Q: What does DFT (PBE) give for Ca2ZrTiO6 (I4/m)?
A: The lowest optical-branch frequency at the BZ center (negative for an imaginary mode) is -141.2 1/cm.

Task: estimate the DFT (PBE) result for B20 nickel monosilicide.
Answer: lowest optical-branch frequency at the BZ center (negative for an imaginary mode) 112.0 1/cm

Task: estimate the MACE-MPA-0 (machine-learned potential) result for Ge2ZrSiO6 (Amm2).
Answer: lowest optical-branch frequency at the BZ center (negative for an imaginary mode) -156.5 1/cm

Q: What does PBE+D3(BJ) give for wurtzite MgSe (P63mc)?
A: The lowest optical-branch frequency at the BZ center (negative for an imaginary mode) is 52.77 1/cm, the relative permittivity εr (electronic contribution, averaged over directions) is 4.633, the mean long-wavelength refractive index is 2.153 and the optical anisotropy Δn (ne − no) is 0.029.
When MgSe (rock salt, Fm-3m) is measured, the electronic permittivity is 5.9 and the refractive index is 2.44 (at 589 nm).

Task: estimate the SevenNet-0 (machine-learned potential) result for AuScF4 (R-3m).
Answer: lowest optical-branch frequency at the BZ center (negative for an imaginary mode) 49.13 1/cm

Task: estimate the EAM (force field) result for Fe6Co6PtNi (P4mm).
Answer: lowest optical-branch frequency at the BZ center (negative for an imaginary mode) 56.22 1/cm

Q: What does DFT (PBEsol) give for Ge3C (P3m1)?
A: The lowest optical-branch frequency at the BZ center (negative for an imaginary mode) is 48.21 1/cm.

Task: estimate the DFT (PBEsol) result for InGaAlP3 (P3m1).
Answer: lowest optical-branch frequency at the BZ center (negative for an imaginary mode) 58.76 1/cm

Task: estimate the PET-OMAD-S (machine-learned potential) result for titanium monosulfide (P-6m2).
Answer: lowest optical-branch frequency at the BZ center (negative for an imaginary mode) 360.7 1/cm

Task: estimate the MACE-MPA-0 (machine-learned potential) result for Ge2SSe (R-3m).
Answer: lowest optical-branch frequency at the BZ center (negative for an imaginary mode) -58.81 1/cm

Task: estimate the MACE-MPA-0 (machine-learned potential) result for FePI (Pmn2_1) (-2% uniaxial deformation along [010]) (remark: doubtful: it relaxed to a cell whose proportions differ from the given one's by over 8%).
Answer: lowest optical-branch frequency at the BZ center (negative for an imaginary mode) 66.31 1/cm

Q: What does PET-OMat-S (machine-learned potential) give for Pd2CoNiO4 (P2/m)?
A: The lowest optical-branch frequency at the BZ center (negative for an imaginary mode) is 111.1 1/cm.

Q: What does DFT (PBEsol) give for HgZn2SeTe2 (P3m1) ((10-10) plane strained biaxially by +4.5%)?
A: The lowest optical-branch frequency at the BZ center (negative for an imaginary mode) is 29.63 1/cm.

Task: estimate the PET-OMat-S+D3(BJ) (machine-learned potential) result for a two-dimensional structure of zirconium disulfide.
Answer: lowest optical-branch frequency at the BZ center (negative for an imaginary mode) 139.2 1/cm

Task: estimate the PET-OMAD-S+D3(BJ) (machine-learned potential) result for a two-dimensional structure of bismuth sulfide.
Answer: lowest optical-branch frequency at the BZ center (negative for an imaginary mode) 42.54 1/cm

Q: What does PET-OMat-S (machine-learned potential) give for RuNbO4 (Cmmm)?
A: The lowest optical-branch frequency at the BZ center (negative for an imaginary mode) is -93.90 1/cm.

Task: estimate the MACE-MPA-0 (machine-learned potential) result for K2MgZrO4 (F-43m).
Answer: lowest optical-branch frequency at the BZ center (negative for an imaginary mode) -161.1 1/cm

Q: What does DFT-LDA give for Al4As3Sb (Pmm2) ((100) plane strained biaxially by -2.4%)?
A: The lowest optical-branch frequency at the BZ center (negative for an imaginary mode) is 65.76 1/cm.

Q: What does DFT (PBE) give for ZrHfO4 (P-4m2)?
A: The lowest optical-branch frequency at the BZ center (negative for an imaginary mode) is 54.31 1/cm and the relative permittivity εr (electronic contribution, averaged over directions) is 5.256.

Q: What does MACE-MPA-0 (machine-learned potential) give for Fe5Co2Pd2Ni (Amm2)?
A: The lowest optical-branch frequency at the BZ center (negative for an imaginary mode) is -42.70 1/cm.

Q: What does DFT (PBEsol) give for antifluorite magnesium stannide (under 3 GPa)?
A: The lowest optical-branch frequency at the BZ center (negative for an imaginary mode) is 212.5 1/cm.

Q: What does PET-OMat-S (machine-learned potential) give for RbTiSSe (Pmm2)?
A: The lowest optical-branch frequency at the BZ center (negative for an imaginary mode) is 48.09 1/cm.

Task: estimate the DFT (PBEsol) result for HfZn3 (Pm-3m).
Answer: lowest optical-branch frequency at the BZ center (negative for an imaginary mode) 114.3 1/cm

Q: What does DFT (PBE) give for tetragonal PbTiO3 (P4mm) (+1% biaxial strain in the (001) plane)?
A: The lowest optical-branch frequency at the BZ center (negative for an imaginary mode) is 94.31 1/cm, the relative permittivity εr (electronic contribution, averaged over directions) is 6.210, the mean long-wavelength refractive index is 2.492 and the optical anisotropy Δn (ne − no) is -0.079.
Measurements on unstrained PbTiO3 (P4mm) find an electronic permittivity of 6.25. Measurements on unstrained PbTiO3 (tetragonal, P4mm) find a refractive index of 2.75 (at 589 nm).

Task: estimate the SevenNet-0 (machine-learned potential) result for Ta2NbN3 (P-6).
Answer: lowest optical-branch frequency at the BZ center (negative for an imaginary mode) 94.86 1/cm

Task: estimate the GFN1-xTB (tight binding) result for a two-dimensional structure of NbSSe.
Answer: lowest optical-branch frequency at the BZ center (negative for an imaginary mode) 139.5 1/cm

Q: What does MACE-MPA-0 (machine-learned potential) give for Tl2Zn3N2Te (P6/mmm)?
A: The lowest optical-branch frequency at the BZ center (negative for an imaginary mode) is -238.2 1/cm.

Q: What does PET-OMAD-S (machine-learned potential) give for MgCdZn2S4 (Pm)?
A: The lowest optical-branch frequency at the BZ center (negative for an imaginary mode) is 47.97 1/cm.

Task: estimate the PET-MAD-S 1.6 (machine-learned potential) result for Hf8Si7Ge (C2/m) (remark: doubtful: it relaxed to a cell whose proportions differ from the given one's by over 8%).
Answer: lowest optical-branch frequency at the BZ center (negative for an imaginary mode) -134.4 1/cm

Q: What does rev-vdW-DF2 give for GeSnS2 (P4mm)?
A: The lowest optical-branch frequency at the BZ center (negative for an imaginary mode) is -66.47 1/cm.

Task: estimate the MACE-MPA-0 (machine-learned potential) result for Co2Pd (P-3m1) ((0001) plane strained biaxially by -1%).
Answer: lowest optical-branch frequency at the BZ center (negative for an imaginary mode) 99.06 1/cm

Task: estimate the r2SCAN meta-GGA result for Sc3AlN4 (C2/m) (-2.4% (001) biaxial strain, out-of-plane dimension fixed).
Answer: lowest optical-branch frequency at the BZ center (negative for an imaginary mode) 206.4 1/cm